| Compound | Space group | Case | Functional | Remark | Result |
|---|---|---|---|---|---|
| PuRh3 | Pm-3m | (111) surface, 11.4 Å film | SCAN+rVV10 | doubtful: it includes the strain energy of another functional's geometry | surface energy σ 2.35 J/m² |
| ordered AlP₀.₂₅As₀.₇₅ | P3m1, no. 156 | - | PET-OMat-S (machine-learned potential) | without LO-TO splitting | maximum zone-center phonon frequency (no LO-TO splitting) 423 cm^-1 |
| La1 Rh2 Si2(100) surface | I4/mmm, no. 139 | film thickness 6.1 Å | PET-MAD-S 1.6 (machine-learned potential) | - | surface energy σ 1.77 J/m² |
| Hf1 In3 Sc2(101) surface | P4/mmm, no. 123 | film thickness 6.1 Å | r2SCAN+D3(BJ)-ATM | - | work function Φ 3.71 eV |